C on Si's site near the interface of nitrided SiO2 on 4H-SiC(11-20), 0.9 Å into the 4H-SiC from interface 2, at a site bonded to 1 C + 2 N + 1 O by HSE06 (remark: one site in one model) => total spin magnetisation in charge state -1 1 μ_B, d(C–O), shortest bond of the C atom, q = -1 1.385 Å, partial charge of the carbon atom from intrinsic atomic orbitals, charge state -1 0.26 e, highest Hirshfeld atomic spin density, on C, q = -1 0.51 μ_B
an O vacancy with added 2 H near the interface of amorphous Al2O3 on amorphous InGaZnO4, 1.5 Å into the amorphous InGaZnO4 from interface 1 by HSE06 (remark: one site in one model; the passivant doesn't stay bonded at the defect) => total spin magnetisation in charge state +4 0.00 μ_B
regular As-As bond with added 2 H near the interface of Al2O3 on As-terminated In0.5Ga0.5As(001), 1.2 Å inside the In0.5Ga0.5As from interface 1, where its top As-terminated (001) surface meets Al2O3 by HSE06 (remark: one site in one model) => total spin magnetisation in charge state +1 1 μ_B, highest Hirshfeld atomic spin density, on As, q = +1 0.59 μ_B
beryllium atom replacing tin in a free-standing 1T-SnS2 monolayer by HSE06 (remark: such sites, shapes and spins missed their lab check) => total magnetic moment (spin only) in charge state -2 0.0 μ_B, distance from Be to the nearest S atom, charge state q = -2 2.06 Å, Be Bader charge, charge state -2 1.67 e
oxygen-vacancy–fluorine complex near the interface of an amorphous HfO2 film on amorphous In3GaZn2O8, depth in a-In3GaZn2O8 = 0.5 Å, relative to interface 2 by HSE06 (remark: one site in one model) => total spin magnetisation in charge state +1 0.00 μ_B, d(F–Zn), shortest bond of the F atom, q = +1 2.097 Å, partial charge of the fluorine atom from intrinsic atomic orbitals, charge state +1 -0.58 e
interstitial-type H defect near the boundary of non-crystalline Al2O3 on non-crystalline InGa3Zn2O8, on the a-Al2O3 side, 2.6 Å from interface 1, bonds: 1 O at charge +1, 1 Al at charge -1 by HSE06 (remark: one site in one model) => total spin magnetisation in charge state +1 0.00 μ_B, d(H–O), shortest bond of the H atom, q = +1 0.962 Å, partial charge of the hydrogen atom from intrinsic atomic orbitals, charge state +1 0.39 e
Ge DB with three Ge back bonds near the nitrided-GeO2/Ge(001) interface, 0.9 Å from interface 1 on the Ge side by HSE06 (remark: one site in one model) => total spin magnetisation in charge state 0 1 μ_B, d_min of the Ge atom (bond to Ge, q = 0) 2.424 Å, partial charge of the germanium atom from intrinsic atomic orbitals, charge state 0 0.01 e, highest Hirshfeld atomic spin density, on Ge, q = 0 0.50 μ_B
an N vacancy with added 2 F near the interface of Si3N4 on Si(001), 0.1 Å into the Si from interface 1 by HSE06 (remark: one site in one model) => total spin magnetisation in charge state -1 0.00 μ_B
extra Rh atom in hydrogenated amorphous silicon carbide (SiC:H) with 42% H, for q = +1, averaged over cells with only the lowest-energy site of each counted by r2SCAN (remark: the glass is a bond-switching model) => total magnetic moment 0 μ_B
oxygen-vacancy–hydrogen complex near the amorphous SiO2/amorphous InGaZnO4 interface (model no. 2), depth in a-InGaZnO4 = 0.5 Å, relative to interface 1 by HSE06 (remark: one site in one model; the passivant doesn't stay bonded at the defect) => total spin magnetisation in charge state +3 0.00 μ_B, d(H–O), shortest bond of the H atom, q = +3 0.966 Å, partial charge of the hydrogen atom from intrinsic atomic orbitals, charge state +3 0.41 e
an O vacancy near the interface of amorphous Al2O3 on amorphous InGaZn4O7, 5.0 Å into the amorphous InGaZn4O7 from interface 1, at a site bonded to 1 Ga + 3 Zn by HSE06 (remark: one site in one model) => total spin magnetisation in charge state +2 0.00 μ_B, shortest distance between Zn atoms on opposite sides of the vacancy, charge state +2 3.39 Å
Si dangling bond (backed by three Si) near the interface of HfO2/nitrided SiO2 on Si(001), 1.1 Å into the silicon from its upper (001) interface with SiO2 (interface 1) by HSE06 (remark: one site in one model) => total spin magnetisation in charge state -1 0.00 μ_B, d_min of the Si atom (bond to Si, q = -1) 2.313 Å, partial charge of the silicon atom from intrinsic atomic orbitals, charge state -1 -0.17 e
hafnium atom replacing sulfur in a free-standing 1T-HfS2 monolayer by HSE06 (remark: such sites, shapes and spins missed their lab check) => total magnetic moment (spin only) in charge state +2 2 μ_B, total magnetic moment (spin only) in charge state +1 1 μ_B, total magnetic moment (spin only) in charge state -1 1 μ_B, total magnetic moment (spin only) in charge state -2 0.0 μ_B
vacancy of B in free-standing monolayer h-BN by HSE06 (remark: may be a broken-symmetry spin state; such sites, shapes and spins missed their lab check) => total magnetic moment (spin only) in charge state 0 1 μ_B
free-standing 2H-MoTe2 monolayer with Re at the Mo site by HSE06 (remark: the spin is unsure; may be a broken-symmetry spin state; such sites, shapes and spins missed their lab check) => total magnetic moment (spin only) in charge state -1 0.0 μ_B
O monovacancy next to 2 La substituted for 2 Hf near the interface of amorphous In2O3 capped with amorphous HfO2, depth in a-HfO2 = 5.4 Å, relative to interface 1 by HSE06 (remark: one site in one model) => total spin magnetisation in charge state 0 0.00 μ_B